Calculated properties

With revPBE, we obtain for N substituting for O (site 1 of 2) in KO (P-62m) (1 in 18) (remark: doubtful: it includes the strain energy of another functional's geometry) an energy of substitution of 2.93 eV.